TiNb2TaC4 in P2/m (ε_[100] = +3%, uniaxial) was studied in MACE-MPA-0 (machine-learned potential), where its atomic volume equals 11.2 Å³ per atom.